ScSbSeTe2 (space group R3m), neutral Te vacancy (next to 3 Sc), under -1% of biaxial strain in the (0001) plane (on the ordered crystal's own axes), 35-atom cell; DFT-PBEsol; mean radial shift ⟨Δr⟩ of the defect's first neighbours (negative if inward) 0.268 Å; maximum atomic displacement in the host lattice 0.275 Å
Ti7NiSi8 (space group Cm), neutral vacancy on the Si sublattice (site 6 of 6), 32-atom supercell; DFT-PBE; mean radial shift ⟨Δr⟩ of the defect's first neighbours (negative if inward) -0.020 Å; maximum atomic displacement in the host lattice 0.281 Å
In2GaAs3 (space group P3m1), neutral antisite As on the Ga sublattice, 24-atom supercell; DFT-PBEsol; mean radial shift ⟨Δr⟩ of the defect's first neighbours (negative if inward) 0.067 Å; maximum atomic displacement in the host lattice 0.113 Å
cubic double perovskite strontium aluminum tantalate, neutral antisite Sr on the Al sublattice, 40-atom supercell; DFT-PBEsol; mean radial shift ⟨Δr⟩ of the defect's first neighbours (negative if inward) 0.203 Å; maximum atomic displacement in the host lattice 0.807 Å
Mg3Zn2O5 (space group R-3m), neutral Mg vacancy (site 2 of 2), 40-atom cell; DFT-PBEsol; mean radial shift ⟨Δr⟩ of the defect's first neighbours (negative if inward) 0.116 Å; maximum atomic displacement in the host lattice 0.116 Å
PdNiAs (space group P31m), neutral vacancy on the Ni sublattice, 27-atom supercell; DFT-PBE; mean radial shift ⟨Δr⟩ of the defect's first neighbours (negative if inward) -0.024 Å; maximum atomic displacement in the host lattice 0.057 Å
InGaAlAs3 (space group P1), neutral antisite In on the As sublattice (site 3 of 6), 24-atom supercell; DFT-PBEsol; mean radial shift ⟨Δr⟩ of the defect's first neighbours (negative if inward) 0.110 Å; maximum atomic displacement in the host lattice 0.233 Å
ordered Mg0.4Zn0.6S (space group Cm), neutral vacancy on the S sublattice (site 1 of 5), 30-atom supercell; DFT-PBE; mean radial shift ⟨Δr⟩ of the defect's first neighbours (negative if inward) -0.185 Å; maximum atomic displacement in the host lattice 0.535 Å
CdZn3O4 (space group P3m1), neutral Zn vacancy (site 1 of 3), 32-atom cell; DFT-PBE; mean radial shift ⟨Δr⟩ of the defect's first neighbours (negative if inward) 0.203 Å; maximum atomic displacement in the host lattice 0.231 Å
SnSiC2 (space group P3m1), neutral Si vacancy (site 1 of 3), 36-atom cell; DFT-PBEsol; mean radial shift ⟨Δr⟩ of the defect's first neighbours (negative if inward) 0.358 Å; maximum atomic displacement in the host lattice 0.497 Å
Ti4TaNb2Al9 (space group Pmmm), neutral antisite Al on the Ti sublattice (site 2 of 4), 32-atom supercell; DFT (LDA); mean radial shift ⟨Δr⟩ of the defect's first neighbours (negative if inward) -0.009 Å; maximum atomic displacement in the host lattice 0.092 Å
niobium carbide (space group I4/mmm), neutral vacancy on the C sublattice, biaxial ε∥ = +1.6% on (001), 32 atoms/cell; DFT-PBE; mean radial shift ⟨Δr⟩ of the defect's first neighbours (negative if inward) 0.138 Å; maximum atomic displacement in the host lattice 0.149 Å
Co3InSnS2 (space group R-3m), neutral Co-on-In antisite, 28-atom cell; DFT-PBEsol; mean radial shift ⟨Δr⟩ of the defect's first neighbours (negative if inward) -0.030 Å; maximum atomic displacement in the host lattice 0.045 Å
Hf5Al2C3 (space group R-3m), neutral Al vacancy, 30-atom cell; DFT-PBE; mean radial shift ⟨Δr⟩ of the defect's first neighbours (negative if inward) 0.000 Å; maximum atomic displacement in the host lattice 0.051 Å
TaW2MoSe8 (space group Pmm2), neutral antisite W on the Se sublattice (site 1 of 4), 24-atom supercell; r2SCAN+rVV10; mean radial shift ⟨Δr⟩ of the defect's first neighbours (negative if inward) -0.059 Å; maximum atomic displacement in the host lattice 0.099 Å
Mo2GaC MAX phase (space group P63/mmc), neutral Ga-on-Mo antisite, 32-atom cell; DFT-PBEsol; mean radial shift ⟨Δr⟩ of the defect's first neighbours (negative if inward) -0.041 Å; maximum atomic displacement in the host lattice 0.095 Å
alpha-gallium fluoride, neutral vacancy on the Ga sublattice, 32-atom supercell; DFT-PBE; mean radial shift ⟨Δr⟩ of the defect's first neighbours (negative if inward) -0.018 Å; maximum atomic displacement in the host lattice 0.612 Å
ordered Hf0.25Zr0.75SiS (space group I4mm), neutral vacancy on the Si sublattice, 24-atom supercell; DFT-r2SCAN; mean radial shift ⟨Δr⟩ of the defect's first neighbours (negative if inward) 0.005 Å; maximum atomic displacement in the host lattice 0.081 Å
NbMoCN (space group P3m1), neutral antisite Nb on the Mo sublattice, 36-atom supercell; DFT-PBE; mean radial shift ⟨Δr⟩ of the defect's first neighbours (negative if inward) 0.016 Å; maximum atomic displacement in the host lattice 0.029 Å
NbRuCuAl (space group Pmmm), neutral vacancy on the Cu sublattice, 32-atom supercell; DFT-r2SCAN; mean radial shift ⟨Δr⟩ of the defect's first neighbours (negative if inward) -0.052 Å; maximum atomic displacement in the host lattice 0.082 Å
ordered Ge0.5Si0.5O2 (space group P21), neutral vacancy on the O sublattice (site 3 of 4), 24-atom supercell; DFT-PBEsol; mean radial shift ⟨Δr⟩ of the defect's first neighbours (negative if inward) -0.305 Å
Cd3Zn3S4Se2 (space group P3m1), neutral vacancy on the Zn sublattice (next to 1 S and 3 Se), 36-atom supercell; DFT-PBE; mean radial shift ⟨Δr⟩ of the defect's first neighbours (negative if inward) -0.039 Å; maximum atomic displacement in the host lattice 0.126 Å
Na2Cu4S3 (space group C2/m), neutral vacancy on the S sublattice (site 3 of 3), 36-atom supercell; DFT-r2SCAN; mean radial shift ⟨Δr⟩ of the defect's first neighbours (negative if inward) -0.052 Å; maximum atomic displacement in the host lattice 0.256 Å
HfZrN2O (space group Cm), neutral vacancy on the Hf sublattice (site 1 of 3), 30-atom supercell; DFT-r2SCAN; mean radial shift ⟨Δr⟩ of the defect's first neighbours (negative if inward) 0.229 Å; maximum atomic displacement in the host lattice 0.845 Å